DFT results

Q: What does r²SCAN give for kesterite ZnAg2SiS4?
A: The modulus of elasticity in shear is 19 GPa and the E is 52 GPa.

Task: estimate the r²SCAN result for SmMgIn in P-62m.
Answer: modulus of elasticity in shear 42 GPa and E 100 GPa

Task: estimate the r²SCAN result for tetragonal Co5Fe4 in I4/mmm, no. 139.
Answer: modulus of elasticity in shear 121 GPa and E 303 GPa

Task: estimate the r²SCAN result for C15 Ir2Gd.
Answer: modulus of elasticity in shear 88 GPa and E 233 GPa

Task: estimate the r²SCAN result for tetragonal Ga2Cu2Sm in P4/nmm, no. 129.
Answer: modulus of elasticity in shear 44 GPa and E 116 GPa

Q: What does r²SCAN give for orthorhombic Ti2Si3 in Fmmm, no. 69?
A: The modulus of elasticity in shear is 103 GPa and the E is 247 GPa.

Q: What does r²SCAN give for epsilon-Hf3N2?
A: The modulus of elasticity in shear is 152 GPa and the E is 371 GPa.

Task: estimate the r2SCAN+U+rVV10 result for TiV2O4 in P-1.
Answer: modulus of elasticity in shear 92 GPa and E 233 GPa

Q: What does r2SCAN+rVV10 give for Cs2HgNiCl6 in I4/mmm?
A: The modulus of elasticity in shear is 17 GPa and the E is 46 GPa.

Q: What does r²SCAN give for orthorhombic Ga2Ta3Hf in Fmm2, no. 42?
A: The modulus of elasticity in shear is 121 GPa and the E is 297 GPa.

Task: estimate the r²SCAN result for LaNi4O(AsO3)(AsO4)2 in P1.
Answer: modulus of elasticity in shear 42 GPa and E 108 GPa

Task: estimate the r²SCAN result for orthorhombic GaFe14V in Cmmm, no. 65.
Answer: modulus of elasticity in shear 78 GPa and E 202 GPa